Computed values

| Crystal | Case | Theory | Shortest Ge–O(carboxyl) bond length [Å] | Longest Ge–O(carboxyl) bond length [Å] | Bond distance between germanium and the hydroxyl oxygen [Å] |
|---|---|---|---|---|---|
| [Ge(C$_{2}$O$_{4}$)$_{2}$(OH)$_{2}$]²⁻ in aqueous solution | octahedral, singlet, ligand bound by 4 carboxyl O; ligand, in any protonation state: oxalate | B3LYP-D4/C-PCM with no outer waters | 1.949 | 1.990 | 1.825 |